Calculated properties

crystal, symmetry, functional, remark, result
BaPr2CoS5, I4/mcm, r²SCAN, -, maximum phonon wavenumber 399 cm^-1; zone-center wavenumber νLO of the highest longitudinal mode 395 cm^-1; centroid of the phonon DOS 171 cm^-1; θD (from mean phonon frequency) 328 K; widest gap in the phonon density of states 69 cm^-1; ZPE 31.8 meV per atom
Nb3S4, P6_3/m, r²SCAN, -, maximum phonon wavenumber 405 cm^-1; centroid of the phonon DOS 247 cm^-1; θD (from mean phonon frequency) 474 K; widest gap in the phonon density of states 60 cm^-1; ZPE 45.9 meV per atom; isochoric specific heat capacity (298 K) 0.376 kJ/(kg K)
MgSnTeO6, P321, r²SCAN, -, maximum phonon wavenumber 794 cm^-1; centroid of the phonon DOS 407 cm^-1; θD (from mean phonon frequency) 782 K; widest gap in the phonon density of states 7 cm^-1; ZPE 75.8 meV per atom; isochoric specific heat capacity (298 K) 0.439 kJ/(kg K)
MgAlO(PO4), P2_1/c, r²SCAN, -, maximum phonon wavenumber 1220 cm^-1; zone-center wavenumber νLO of the highest longitudinal mode 1220 cm^-1; centroid of the phonon DOS 515 cm^-1; θD (from mean phonon frequency) 989 K; widest gap in the phonon density of states 102 cm^-1; ZPE 95.8 meV per atom
CaHfGe2O7, C2, r²SCAN, -, maximum phonon wavenumber 919 cm^-1; zone-center wavenumber νLO of the highest longitudinal mode 919 cm^-1
SrBiFeTiO6, R3, r2SCAN+U, -, maximum phonon wavenumber 773 cm^-1; zone-center wavenumber νLO of the highest longitudinal mode 773 cm^-1; centroid of the phonon DOS 315 cm^-1; θD (from mean phonon frequency) 605 K; widest gap in the phonon density of states 67 cm^-1; ZPE 58.7 meV per atom
Ca2YSbO6, R-3, r²SCAN, -, maximum phonon wavenumber 739 cm^-1; centroid of the phonon DOS 332 cm^-1; θD (from mean phonon frequency) 638 K; widest gap in the phonon density of states 68 cm^-1; ZPE 61.8 meV per atom; isochoric specific heat capacity (298 K) 0.509 kJ/(kg K)
NaMnSi2O6, C2/c, r2SCAN+U, -, maximum phonon wavenumber 1127 cm^-1; zone-center wavenumber νLO of the highest longitudinal mode 1127 cm^-1; centroid of the phonon DOS 472 cm^-1; θD (from mean phonon frequency) 905 K; widest gap in the phonon density of states 95 cm^-1; ZPE 87.7 meV per atom
SrZn2Sb2, P-3m1, r2SCAN+rVV10, "may be too low, without LO-TO splitting", maximum phonon wavenumber 186 cm^-1
PdCrF6, P-1, r2SCAN+U, -, maximum phonon wavenumber 617 cm^-1; zone-center wavenumber νLO of the highest longitudinal mode 617 cm^-1; centroid of the phonon DOS 305 cm^-1; θD (from mean phonon frequency) 586 K; widest gap in the phonon density of states 17 cm^-1; ZPE 56.8 meV per atom
MgB9N, R-3m, r²SCAN, -, maximum phonon wavenumber 1212 cm^-1; centroid of the phonon DOS 692 cm^-1; θD (from mean phonon frequency) 1327 K; widest gap in the phonon density of states 89 cm^-1; ZPE 128.7 meV per atom; isochoric specific heat capacity (298 K) 0.928 kJ/(kg K)
La3Pt4Zn4, Immm, r²SCAN, -, maximum phonon wavenumber 198 cm^-1; centroid of the phonon DOS 106 cm^-1; θD (from mean phonon frequency) 204 K; widest gap in the phonon density of states 0 cm^-1; ZPE 19.8 meV per atom; isochoric specific heat capacity (298 K) 0.183 kJ/(kg K)
KFe3(SeO4)2(OH)6, R-3m, r2SCAN+U, -, maximum phonon wavenumber 3602 cm^-1; zone-center wavenumber νLO of the highest longitudinal mode 3600 cm^-1; centroid of the phonon DOS 678 cm^-1; θD (from mean phonon frequency) 1301 K; widest gap in the phonon density of states 2476 cm^-1; ZPE 126.2 meV per atom
RbZn(HSeO3)2Br, P2/c, r²SCAN, -, maximum phonon wavenumber 3190 cm^-1; zone-center wavenumber νLO of the highest longitudinal mode 3188 cm^-1; centroid of the phonon DOS 508 cm^-1; θD (from mean phonon frequency) 974 K; widest gap in the phonon density of states 1868 cm^-1; ZPE 94.4 meV per atom
KVOF3, Pnma, r2SCAN+U, -, maximum phonon wavenumber 1064 cm^-1; zone-center wavenumber νLO of the highest longitudinal mode 1064 cm^-1; centroid of the phonon DOS 296 cm^-1; θD (from mean phonon frequency) 569 K; widest gap in the phonon density of states 360 cm^-1; ZPE 55.1 meV per atom
C8H7BrO, Cc, r2SCAN+rVV10, -, maximum phonon wavenumber 3203 cm^-1; centroid of the phonon DOS 1104 cm^-1; θD (from mean phonon frequency) 2118 K; widest gap in the phonon density of states 1319 cm^-1; ZPE 205.3 meV per atom; isochoric specific heat capacity (298 K) 0.829 kJ/(kg K)